Calculated properties

Crystal & Symmetry & System & Theory & Remark & Result \\
\hline
monoclinic AlB12C2 & Cm & at 300 K & DFT-r2SCAN & - & a-axis phonon thermal conductivity κph 40 W/mK; κL along b 45 W/mK; c-axis phonon thermal conductivity kph 38 W/mK \\
triclinic Ca5V3O12F & P-1 & at 300 K & DFT-r2SCAN & - & lattice thermal conductivity κL 1.1 W/mK; isotope-pure lattice thermal conductivity (LTC) 1.1 W/mK; polycrystalline lattice thermal conductivity (100 nm grain size) 1.1 W/mK; phonon thermal diffusivity 0.48 mm²/s; volumetric heat capacity at constant volume 2.36 MJ/(m³ K); anharmonic phonon linewidth as a percentage of phonon frequency (weighted by heat capacity) 6.4 \\
perovskite LaErO3 & - & at 300 K & DFT-r2SCAN & - & lattice thermal conductivity κL 2.3 W/mK; isotope-pure lattice thermal conductivity (LTC) 2.3 W/mK; polycrystalline lattice thermal conductivity (100 nm grain size) 1.8 W/mK; phonon thermal diffusivity 0.98 mm²/s; volumetric heat capacity at constant volume 2.34 MJ/(m³ K); anharmonic phonon linewidth as a percentage of phonon frequency (weighted by heat capacity) 5.2 \\
SrMg3Si2 & C2/m & at 300 K & DFT-r2SCAN & metallic, and in good metals electrons carry most of the heat; the lattice part leaves out scattering by electrons, so may be too high & lattice thermal conductivity κL 2.2 W/mK; isotope-pure lattice thermal conductivity (LTC) 2.2 W/mK; polycrystalline lattice thermal conductivity (100 nm grain size) 1.6 W/mK; phonon thermal diffusivity 1.3 mm²/s; volumetric heat capacity at constant volume 1.67 MJ/(m³ K); anharmonic phonon linewidth as a percentage of phonon frequency (weighted by heat capacity) 2.0 \\
orthorhombic Rb2MoS4 & Pnma & at 300 K & r2SCAN+rVV10 & - & lattice thermal conductivity κL 0.44 W/mK; isotope-pure lattice thermal conductivity (LTC) 0.45 W/mK; polycrystalline lattice thermal conductivity (100 nm grain size) 0.41 W/mK; phonon thermal diffusivity 0.35 mm²/s; volumetric heat capacity at constant volume 1.28 MJ/(m³ K); anharmonic phonon linewidth as a percentage of phonon frequency (weighted by heat capacity) 6.0 \\
β-YbBO3 & - & at 600 K & DFT-r2SCAN & - & a-axis phonon thermal conductivity κph 2.8 W/mK; κL along b 2.8 W/mK; c-axis phonon thermal conductivity kph 3.1 W/mK \\
Ru2TiGe & Fm-3m & at 600 K & DFT-r2SCAN & - & lattice thermal conductivity κL 13 W/mK; isotope-pure lattice thermal conductivity (LTC) 14 W/mK; polycrystalline lattice thermal conductivity (100 nm grain size) 11 W/mK; phonon thermal diffusivity 4.4 mm²/s; volumetric heat capacity at constant volume 2.94 MJ/(m³ K); anharmonic phonon linewidth as a percentage of phonon frequency (weighted by heat capacity) 0.66 \\
rhombohedral ordered MgTe0.5Se0.5 & R3m & at 300 K & r2SCAN+rVV10 & - & a-axis phonon thermal conductivity κph 13 W/mK; κL along b 13 W/mK; c-axis phonon thermal conductivity kph 10 W/mK \\
BaGd2Se4 & Pnma & at 300 K & r2SCAN+rVV10 & - & lattice thermal conductivity κL 2.2 W/mK; isotope-pure lattice thermal conductivity (LTC) 2.2 W/mK; polycrystalline lattice thermal conductivity (100 nm grain size) 1.6 W/mK; phonon thermal diffusivity 1.6 mm²/s; volumetric heat capacity at constant volume 1.37 MJ/(m³ K); anharmonic phonon linewidth as a percentage of phonon frequency (weighted by heat capacity) 1.2 \\
α-TeO2 & P41212 & at 600 K & DFT-r2SCAN & - & a-axis phonon thermal conductivity κph 1.8 W/mK; κL along b 1.8 W/mK; c-axis phonon thermal conductivity kph 1.9 W/mK \\
cubic Co2Pt2O7 & Fd-3m & at 300 K & r2SCAN+U & metallic, and in good metals electrons carry most of the heat; the lattice part leaves out scattering by electrons, so may be too high & lattice thermal conductivity κL 6.6 W/mK; isotope-pure lattice thermal conductivity (LTC) 6.6 W/mK; polycrystalline lattice thermal conductivity (100 nm grain size) 4.6 W/mK; phonon thermal diffusivity 2.2 mm²/s; volumetric heat capacity at constant volume 3.00 MJ/(m³ K); anharmonic phonon linewidth as a percentage of phonon frequency (weighted by heat capacity) 2.9 \\
Sr2Al(CO3)F5 & P21/c & at 300 K & DFT-r2SCAN & - & a-axis phonon thermal conductivity κph 1.6 W/mK; κL along b 1.5 W/mK; c-axis phonon thermal conductivity kph 1.8 W/mK \\